Simulation summary

Ti replacing Hf next to Al replacing Hf in baddeleyite-type HfO$_2$ (charge 0, spin 1/2, about C1 symmetry, nucleus: Hf with 7 O at 2.02 to 2.26 Å, 2.26 Å from the atom with the most spin) was studied in PBEsol on HSE06 geometries (remark: a lower, rearranged state exists; the isotropic part lacks core polarization), where its isotropic component of the ¹⁷⁷Hf hyperfine tensor equals -13.6 MHz and its ¹⁷⁷Hf dipolar HFC A$_{dip}$ (A∥ = A$_{iso}$ + 2A_dip) equals -0.54 MHz.